DFT results

* slab model of the monoclinic ZrO2 (001) surface (P21/c, free-standing, 6 cation layers), 2×1 cell, bare, 2 In_Zr + 1 V_O per 54 Å² cell, dopants in the second cation layer: LDA on r²SCAN+rVV10 geometries (remark: the same calculation in r2SCAN+rVV10 missed its lab check; the doped film is only metastable with the dopants in the middle) In segregation energy relative to the film center, negative when favorable -0.144 eV per In